Calculations on cubic ZnMg₃Se₄ in P4̄3m (carriers: holes) with full matrix elements in PBEsol, on HSE06's bands yield a hole mobility calculated with full matrix elements of 21 cm2/V·s.